First-principles data

a-InGaZnO$_{4}$ (cooling rate 3 K/ps), O atom (bonded to 2 Ga and 1 Zn; 2.94 Å from the defect) at interstitial H (charge +1; as a hydroxyl; nearest metals Ga at 2.3 Å, Zn at 2.4 Å, Zn at 2.5 Å, Ga at 2.6 Å and Zn at 3.2 Å); HSE06 on r2SCAN geometries (remark: such values missed their lab check; a learned potential made the glass); quadrupole coupling C_Q of ¹⁷O 4.83 MHz
Ti on Mo's site in free-standing monolayer 2H-MoS2; hybrid DFT (HSE06) (remark: the spin is unsure; such sites, shapes and spins missed their lab check); net spin moment (charge +1) 1 μB
a-Si:H supercell of composition H$_{12}$Si$_{108}$ (hydrogen atomic fraction 10%), reaction Si-H + HF → Si-F + H2 of one molecule with one Si-H bond, cleaving one typical 1.5 Å bond, attacked Si center with r_Si–H = 1.50 Å and r_Si–Si = 2.30/2.30/2.36 Å, leaving H coordinated by 1 Si; transition-state theory on r2SCAN+rVV10 (remark: not checked against measurements; a learned potential made the glass; no tunnelling or back reaction); log10 of the prefactor in s⁻¹ (including the zero-point term, 25 °C) 13.0; log10 of the rate constant in s⁻¹ (once the molecule is beside the bond, 400 °C) 0.2; log10 of the prefactor in s⁻¹ (including the zero-point term, 400 °C) 12.2; log10 of the rate constant in s⁻¹ (once the molecule is beside the bond, 900 °C) 5.0; log10 of the prefactor in s⁻¹ (including the zero-point term, 900 °C) 11.9
diamond cubic silicon (Fd$\bar{3}$m, cubic), C–As defect pair (CSi–AsSi), spin-polarized, total moment 1 μB at charge state 0 and 0 μB at charge state -1; hybrid DFT (HSE06) (remark: the pair isn't bound at some charges); mass-weighted displacement ΔQ between the charge states (0/-1) 1.15 amu^½ Å; largest displacement of an atom between the charge states (0/-1) 0.17 Å
wurtzite GaN with In on 8.33% of the cation sites, (0001) film at 0% biaxial strain, one quasi-random Ga44In4N48 cell, single domain; r2SCAN+rVV10; clamped-ion piezoelectric constant e33 -0.86 C/m²; internal-strain part of the piezoelectric constant e33 1.71 C/m²; clamped-ion elastic constant C33 449 GPa
a-HfO$_{2}$ with 6.7 F/nm², ligand transfer F* + Si(CH3)3(NMe2) → NMe2* + SiF(CH3)3, which hands NMe2 to a top Hf atom (originally bonded to 5 F and 1 O), surface unit cell of 1.19 nm²; RPBE//r2SCAN+rVV10 (remark: not checked against measurements; one patch of a glass that a learned potential made; the product has a lower form; the surface is metastable, as it has a lower form); reaction energy (from the separated reactants to the separated products) 0.12 eV; desorption energy of the gaseous product -0.56 eV
clean Ru(0001), (ethylcyclopentadienyl)(pyrrolyl)ruthenium adsorbed, 1.01 nm² surface unit cell; r2SCAN+rVV10 (remark: crowded by its periodic images; the adsorbed molecule has a nearly broken bond); shortest distance from the molecule's Ru to the surface's Ru 2.59 Å; shortest distance from the molecule's N to the surface's Ru 2.06 Å; shortest distance from the molecule's C to the surface's Ru 2.23 Å; elongation of the molecule's most stretched Ru-C bond on adsorption 99 %; net Bader charge of the adsorbed molecule -0.42 e
hydrolytic Si–N scission mediated by aqueous H$_{3}$PO$_{4}$ in a Si(NH$_{2}$)$_{3}$-N(SiH$_{3}$)$_{2}$ cluster representing silicon nitride, plus 3 explicit H2O, etchant conc. 1 M, proceeding associatively on a path other than the lowest found; PBE0-D3(BJ)/SMD//B3LYP-D4 (remark: this method missed its lab check; ωB97M-V's Si-N barriers are far below those from measured etch rates); Gibbs energy barrier at 25 °C (largest rise from the reactants or any minimum reached first) 91.8 kJ/mol
otherwise H-covered 4H-SiC(000-1) with bilayer steps, reaction SiHCl3(g) → SiCl3* + H* (dissociative adsorption; SiCl3 goes to the C atom and H to the Si atom) at an atom of a step's edge and a top atom bonded to it (bare Si and bare C), 2.62 nm² cell; r2SCAN+rVV10; length of the new Si-C bond in the product 1.84 Å; length of the new H-Si bond in the product 1.49 Å
Lu-substituted AlN in the rocksalt structure (Lu cation-site fraction 33.3%), fully relaxed Al$_{32}$Lu$_{16}$N$_{48}$ supercell, one special quasi-random structure; r2SCAN+rVV10 (remark: not checked against measurements); lattice constant a 4.333 Å
titanium mononitride (Fm$\bar{3}$m, cubic), isolated 0.45 nm thick (110) slab, 3-atomic-layer film with current flowing along [001] at 300 K; RPBE on rescaled r2SCAN geometries (remark: not checked against measurements); ballistic conductance per width 4.87 G₀/nm; ballistic conductance per cross-sectional area 0.832 ×10¹⁵ S/m²; ratio to the bulk's ballistic conductance per area 0.758; ratio to the bulk's conductivity (at the same constant relaxation time) 0.438
RhOCp adsorbed on Rh(111); optB88-vdW//rev-vdW-DF2 (remark: the same calculation in rev-vdW-DF2 missed its lab check); formation energy (against Rh(s), CH4(g), H2O(g) and H2(g)) 5.46 eV
clean Mo(110), Si atom (bonded to C and 3 Cl) of intact adsorbed Si(nPr)Cl3, surface coverage 0.89 nm⁻²; RPBE ΔSCF on r2SCAN+rVV10 geometries (remark: its lab check passed, but had no case like this; at best metastable, as a reacted form is lower); core-level Si 2p3/2 binding energy (from the Fermi level, calibrated to one measured line) 102.68 eV
hydroxylated monoclinic ZrO2(-111), with 4.5 bridging OH per nm², reaction O-H* + Ru(tmm)(CO)3 → O-Ru(CO)3(tmm·H)* (Ru(tmm)(CO)3 = tricarbonyl(trimethylenemethane)ruthenium) at a full inhibitor layer of bis(dimethylamino)dimethylsilane (bound by SiMe2(NMe2)2 + H* → SiC4H12N* + C2H7N; 2.3 per nm²), less one molecule per cell,, 1.33 nm² cell; ωB97M-V//r2SCAN+rVV10 (remark: not checked against measurements); transition-state energy (relative to the separated reactants) 0.55 eV; activation barrier (from the adsorbed state) 1.63 eV; shift of the transition-state energy by the inhibitor (inhibited less uninhibited surface, each at its best site) 0.11 eV; reaction energy (from the separated reactants to the adsorbed products) -0.25 eV
antiparallel bilayer of MgCl2 on H-MoTe2 in AbA CbA stacking, stacking listed bottom to top, anions in uppercase, layers strained to a common in-plane lattice constant; DFT (LDA) (remark: not checked against measurements); valence band maximum relative to the vacuum above -4.986 eV; conduction band minimum relative to the vacuum above -3.815 eV
ScAl$_{2}$ (Fd$\bar{3}$m, cubic), native Sc interstitial (Sc$_{\mathrm{i}}$), Sc-Sc dumbbell on the Sc site, approximately along ⟨1-10⟩; PBEsol + dilute-defect thermodynamics with r2SCAN vibrations (remark: not checked against measurements); log10 of the equilibrium concentration per lattice site at 400 °C (stoichiometric crystal) -33.3; log10 of the equilibrium concentration per lattice site at 400 °C (0.2 at.% excess Al) -37.9; log10 of the equilibrium concentration per lattice site at 400 °C (0.2 at.% excess Sc) -28.7
copper dialuminide (I4/mcm, tetragonal), substitutional W on the Al site (WAl); DFT (r2SCAN) (remark: not checked against measurements); solution energy (against bulk W and bulk Al) 1.25 eV
tetragonal (P42/nmc) HfO2 with La on 12.5% of the cation sites and Nb on 12.5% of the cation sites, stress-free, one quasi-random Hf24La4Nb4O64 cell; r2SCAN+rVV10; effective coordination number of La 7.9; mean bond length of La 2.426 Å; effective coordination number of Hf 6.6; mean bond length of Hf 2.142 Å; effective coordination number of Nb 4.5; mean bond length of Nb 1.925 Å
gas-phase reaction [AlH2(OtBu)]2 → 2 AlH2(OtBu); a collision-limit estimate on ωB97M(2)//PBE0-D3(BJ) (remark: not checked against measurements); log10 of an upper bound on the high-pressure rate constant in s⁻¹ (200 °C) -7.2; log10 of an upper bound on the high-pressure rate constant in s⁻¹ (300 °C) -2.3; log10 of an upper bound on the high-pressure rate constant in s⁻¹ (400 °C) 1.2
formation of [Zr(H$_{2}$PO$_{2}$)(OH)$_{3}$(H$_{2}$O)$_{2}$] from [Zr(OH)$_{4}$(H$_{2}$O)$_{2}$], H$_{2}$PO$_{2}$⁻ and H⁺ in aqueous solution with release of H$_{2}$O, ligand, in any protonation state: hypophosphite; r2SCAN-D4/SMD//B3LYP-D4 with 12 explicit outer waters (remark: not checked against measurements, and ωB97M-V/SMD's mean absolute error on binding constants is 1.8 log units); log10 of the equilibrium constant at 25 °C 8.6
gaseous trifluoroacetic acid (CF3COOH), C atom (bonded to 3 F and C), isolated molecule; RPBE ΔSCF on r2SCAN+rVV10 geometries; core-level C 1s binding energy (from the vacuum level, calibrated to one measured line) 298.72 eV; core-level C 1s binding-energy shift (relative to C bonded to 4 H in gaseous CH4) 7.88 eV
TiB2 (P6/mmm), dissolved Cu, rich limits set by the pure elements or spontaneous vacancies, ignoring other compounds; optB86b-vdW on r2SCAN geometries (remark: not checked against measurements; may not be converged with the cell's size; this route is in doubt); equilibrium activation energy of diffusion as an interstitial, from its most stable site (Ti-rich) 6.92 eV; equilibrium activation energy of diffusion as an interstitial, from its most stable site (B-rich) 7.10 eV
amorphous Si$_{3}$N$_{4}$ slab bearing 4.3 NH$_{2}$ and 4.3 NH per square nanometer of surface, band of the Si-N stretch of NH2 bonded to Si (mixed with the motion of the slab's own bonds; wag of NH2 bonded to Si; 6 modes per cell), 1.2 nm² supercell; DFT-PBEsol (remark: such values missed their lab check in r2SCAN+rVV10; one small patch, and a learned potential made the glass); harmonic wavenumber (intensity-weighted mean) 790 cm-1
polar Pca2₁ orthorhombic Hf$_{0.5}$Zr$_{0.5}$O$_{2}$, (111) thin film under 0% epitaxial strain, equal biaxial, one Hf$_{16}$Zr$_{16}$O$_{64}$ SQS supercell, single-domain, Cartesian 1 along the longest lattice vector of the polar cell, 3 along +P with fluorite as the zero of polarization; DFT (LDA) (remark: not checked against measurements); elastic constant C44 92 GPa; elastic constant C55 98 GPa; elastic constant C66 138 GPa